First-principles data

crystal; case; functional; remark; result
amorphous In-Ga-Zn-O (In:Ga:Zn = 3:1:2); In atom (bonded to 5 O at 2.03 to 2.25 Å), sample 6, generated by quenching, no defect introduced; HSE06 on r²SCAN geometries; "such values missed their lab check, which had only other elements; a learned potential made the glass"; ¹¹⁵In quadrupolar coupling constant C_Q 131 MHz
amorphous indium-zinc oxide (5:1 In:Zn); "In atom (bonded to 6 O; 3.26 Å from the defect) at interstitial H (charge +1; as a hydroxyl; nearest metals In at 2.4 Å, Zn at 2.5 Å, In at 2.6 Å, Zn at 2.9 Å and In at 3.2 Å)"; HSE06 on r²SCAN geometries; "such values missed their lab check, which had only other elements; a learned potential made the glass"; ¹¹⁵In quadrupolar coupling constant C_Q -193 MHz
amorphous In-Ga-Zn-O (In:Ga:Zn = 2:1:1); In atom (bonded to 5 O at 2.08 to 2.17 Å), sample 1, generated by quenching, no defect introduced; r²SCAN with semicore states; "such values missed their lab check, which had only other elements; a learned potential made the glass"; ¹¹⁵In quadrupolar coupling constant C_Q 135 MHz
amorphous In-Ga-Zn-O (In:Ga:Zn = 1:1:2); In atom (bonded to 5 O at 2.08 to 2.31 Å), sample 4, generated by quenching, no defect introduced; r2SCAN; "such values missed their lab check, which had only other elements; a learned potential made the glass"; "¹¹⁵In quadrupolar coupling constant C_Q 179 MHz; EFG tensor asymmetry 0.83"
low-density amorphous InGaZnO4 (5.24 g/cm³); In atom (bonded to 5 O at 2.04 to 2.28 Å), sample 2, generated by quenching, no defect introduced; r2SCAN; "such values missed their lab check, which had only other elements; a learned potential made the glass"; "¹¹⁵In quadrupolar coupling constant C_Q 152 MHz; EFG tensor asymmetry 0.72"
amorphous In-Ga-Zn-O (In:Ga:Zn = 5:1:3); In atom (bonded to 5 O at 2.06 to 2.28 Å), sample 3, generated by quenching, no defect introduced; LAK on r²SCAN geometries; "such values missed their lab check, which had only other elements; a learned potential made the glass"; ¹¹⁵In quadrupolar coupling constant C_Q -210 MHz
amorphous In-Ga-Zn oxide (In:Ga:Zn = 2:2:1); "In atom (bonded to 6 O; to 5 O without the defect; 2.77 Å from the defect) at interstitial H (charge +1; as a hydroxyl; nearest metals Zn at 2.5 Å, Zn at 2.7 Å, Ga at 2.8 Å, In at 2.8 Å and In at 2.9 Å)"; r2SCAN; "such values missed their lab check, which had only other elements; a learned potential made the glass"; "¹¹⁵In quadrupolar coupling constant C_Q 276 MHz; EFG tensor asymmetry 0.67"
amorphous In-Ga-Zn-O (In:Ga:Zn = 1:3:2); In atom (bonded to 6 O at 2.11 to 2.37 Å), sample 4, generated by quenching, no defect introduced; LAK on r²SCAN geometries; "such values missed their lab check, which had only other elements; a learned potential made the glass"; ¹¹⁵In quadrupolar coupling constant C_Q -236 MHz
amorphous In-Ga oxide (In:Ga = 2:1); "In atom (bonded to 6 O; 3.97 Å from the defect) at interstitial H (charge +1; as a hydroxyl; nearest metals Ga at 2.4 Å, In at 2.7 Å, Ga at 2.8 Å, Ga at 3.0 Å and In at 3.2 Å)"; r2SCAN; "such values missed their lab check, which had only other elements; a learned potential made the glass"; "¹¹⁵In quadrupolar coupling constant C_Q 309 MHz; EFG tensor asymmetry 0.15"
In2O3 in the amorphous state; "In atom (bonded to 6 O; 3.38 Å from the defect) at an O vacancy holding two H (charge +2; as one H on metal and a hydroxyl; the missing O was bonded to 4 In; nearest metals In at 2.0 Å, In at 2.1 Å, In at 2.7 Å, In at 2.8 Å and In at 3.8 Å)"; LAK on r²SCAN geometries; "such values missed their lab check, which had only other elements; a learned potential made the glass"; ¹¹⁵In quadrupolar coupling constant C_Q -176 MHz
amorphous In-Ga-Zn-O (In:Ga:Zn = 10:1:1); "In atom (neighbours O at 2.06, 2.12, 2.13, 2.19 and 2.24 Å; nearest metal In at 3.23 Å; 2.27 Å from the defect) at an O vacancy (charge +2; the missing O was bonded to 3 In and 1 Zn; nearest metals Zn at 2.3 Å, In at 2.3 Å, In at 2.4 Å, In at 2.7 Å and Zn at 3.1 Å)"; LAK on r²SCAN geometries; "such values missed their lab check, which had only other elements; a learned potential made the glass; the sign means little, as η is near 1"; "¹¹⁵In quadrupolar coupling constant C_Q 95 MHz; EFG tensor asymmetry 0.97"
amorphous In-Ga-Zn-O (In:Ga:Zn = 4:2:3); In atom (bonded to 6 O at 2.06 to 2.44 Å), sample 5, generated by quenching, no defect introduced; HSE06 on r²SCAN geometries; "such values missed their lab check, which had only other elements; a learned potential made the glass; the sign means little, as η is near 1"; ¹¹⁵In quadrupolar coupling constant C_Q -331 MHz
amorphous In-Ga-Zn-O (In:Ga:Zn = 3:2:1); "In atom (bonded to 6 O; 3.79 Å from the defect) at an O vacancy (charge 0; the missing O was bonded to 3 In and 1 Ga; nearest metals Ga at 1.4 Å, In at 1.8 Å, In at 2.3 Å, In at 2.9 Å and Ga at 3.7 Å)"; r2SCAN; "such values missed their lab check, which had only other elements; a learned potential made the glass; the structure isn't a minimum in HSE06"; "¹¹⁵In quadrupolar coupling constant C_Q 99 MHz; EFG tensor asymmetry 0.38"
amorphous In-Zn oxide (In:Zn = 1:1); "In atom (bonded to 5 O; to 4 O without the defect; 2.70 Å from the defect) at interstitial H (charge +1; as a hydroxyl; nearest metals Zn at 2.3 Å, Zn at 2.5 Å, In at 2.7 Å, Zn at 2.7 Å and In at 2.9 Å)"; HSE06 on r²SCAN geometries; "such values missed their lab check, which had only other elements; a learned potential made the glass; includes a lasting rearrangement of the glass; the sign means little, as η is near 1"; ¹¹⁵In quadrupolar coupling constant C_Q -135 MHz
amorphous In-Ga-Zn oxide (In:Ga:Zn = 1:3:6); "In atom (neighbours O at 2.03, 2.17, 2.26 and 2.32 Å; H at 1.76 Å; nearest metal Zn at 3.38 Å; 1.76 Å from the defect) at an O vacancy holding one H (charge -1; as H on metal; the missing O was bonded to 2 In, 1 Ga and 1 Zn; nearest metals In at 2.0 Å, Zn at 2.0 Å, Ga at 2.5 Å, In at 2.6 Å and Zn at 3.1 Å)"; LAK on r²SCAN geometries; "such values missed their lab check, which had only other elements; a learned potential made the glass; the structure isn't a minimum in HSE06; metals trap two of the electrons, and in HSE06 such forms are almost never as stable as charge +1; includes a lasting rearrangement of the glass"; "¹¹⁵In quadrupolar coupling constant C_Q -412 MHz; EFG tensor asymmetry 0.36"
amorphous indium-gallium oxide (1:1 In:Ga); "In atom (bonded to 5 O; 3.31 Å from the defect) at interstitial H (charge -1; as a hydroxyl; nearest metals In at 2.7 Å, In at 2.7 Å, Ga at 2.9 Å, In at 3.0 Å and In at 3.0 Å)"; LAK on r²SCAN geometries; "such values missed their lab check, which had only other elements; a learned potential made the glass; metals trap two of the electrons, and in HSE06 such forms are almost never as stable as charge +1"; ¹¹⁵In quadrupolar coupling constant C_Q 175 MHz
amorphous In-Ga-Zn-O (In:Ga:Zn = 5:1:6); "In atom (bonded to 6 O; 3.87 Å from the defect) at interstitial H (charge -1; as H on metal; nearest metals Zn at 1.7 Å, Zn at 1.8 Å, In at 2.6 Å, In at 2.9 Å and Ga at 3.0 Å)"; LAK on r²SCAN geometries; "such values missed their lab check, which had only other elements; a learned potential made the glass; usually not the lowest form at this charge"; ¹¹⁵In quadrupolar coupling constant C_Q -212 MHz
amorphous In-Ga-Zn oxide (In:Ga:Zn = 2:1:2); "In atom (bonded to 5 O; 3.84 Å from the defect) at an O vacancy holding two H (charge +2; as one H on metal and a hydroxyl; the missing O was bonded to 2 In and 2 Zn; nearest metals In at 2.2 Å, In at 2.6 Å, Zn at 2.7 Å, Zn at 3.0 Å and In at 3.8 Å)"; LAK on r²SCAN geometries; "such values missed their lab check, which had only other elements; a learned potential made the glass; the structure isn't a minimum in HSE06"; ¹¹⁵In quadrupolar coupling constant C_Q 115 MHz
amorphous In-Ga-Zn oxide (In:Ga:Zn = 2:1:3); "In atom (bonded to 6 O; 3.82 Å from the defect) at an O vacancy holding two H (charge +2; as one H on metal and a hydroxyl; the missing O was bonded to 1 In and 2 Zn; nearest metals Zn at 1.9 Å, In at 2.2 Å, Zn at 2.4 Å, In at 3.1 Å and Zn at 3.6 Å)"; r2SCAN; "such values missed their lab check, which had only other elements; a learned potential made the glass"; "¹¹⁵In quadrupolar coupling constant C_Q -75 MHz; EFG tensor asymmetry 0.50"
amorphous In-Ga-Zn-O (In:Ga:Zn = 2:3:1); "In atom (bonded to 5 O; 3.85 Å from the defect) at interstitial H (charge -1; as a hydroxyl; nearest metals Ga at 2.3 Å, Ga at 2.4 Å, Ga at 2.5 Å, In at 2.5 Å and In at 2.8 Å)"; r2SCAN; "such values missed their lab check, which had only other elements; a learned potential made the glass; it may ionize in a larger cell; metals trap two of the electrons, and in HSE06 such forms are almost never as stable as charge +1"; "¹¹⁵In quadrupolar coupling constant C_Q -180 MHz; EFG tensor asymmetry 0.14"
amorphous In-Ga-Zn oxide (In:Ga:Zn = 4:1:1); In atom (bonded to 5 O at 2.08 to 2.27 Å), defect-free, quenched sample 2; r2SCAN; "such values missed their lab check, which had only other elements; a learned potential made the glass"; "¹¹⁵In quadrupolar coupling constant C_Q -93 MHz; EFG tensor asymmetry 0.67"
amorphous indium-zinc oxide (1:2 In:Zn); In atom (bonded to 5 O at 2.05 to 2.17 Å), sample 1, generated by quenching, no defect introduced; HSE06 on r²SCAN geometries; "such values missed their lab check, which had only other elements; a learned potential made the glass"; ¹¹⁵In quadrupolar coupling constant C_Q 114 MHz
amorphous In-Ga-Zn-O (In:Ga:Zn = 3:1:1); "In atom (bonded to 5 O; to 6 O without the defect; 2.49 Å from the defect) at an O vacancy (charge +2; the missing O was bonded to 4 In; nearest metals In at 2.3 Å, In at 2.4 Å, In at 2.5 Å, In at 2.6 Å and In at 3.6 Å)"; HSE06 on r²SCAN geometries; "such values missed their lab check, which had only other elements; a learned potential made the glass"; ¹¹⁵In quadrupolar coupling constant C_Q 249 MHz
amorphous indium-zinc oxide (2:1 In:Zn); "In atom (bonded to 5 O; 3.12 Å from the defect) at interstitial H (charge -1; as a hydroxyl; nearest metals Zn at 2.6 Å, In at 2.7 Å, In at 2.8 Å, Zn at 2.9 Å and In at 3.1 Å)"; HSE06 on r²SCAN geometries; "such values missed their lab check, which had only other elements; a learned potential made the glass; it may ionize in a larger cell; metals trap two of the electrons, and in HSE06 such forms are almost never as stable as charge +1"; ¹¹⁵In quadrupolar coupling constant C_Q 216 MHz